{"compound": "B2 Co2 Y1", "space_group": "I4/mmm", "method": "PET-OMAD-S (machine-learned potential)", "isotropic shear modulus μ (Hill approximation) [GPa]": 106.7, "Young's modulus (Voigt–Reuss–Hill average) [GPa]": 258.8, "elastic modulus C11 [GPa]": 324.3, "elastic modulus C12 [GPa]": 107.3, "elastic modulus C13 [GPa]": 84.54, "elastic modulus C33 [GPa]": 198.0}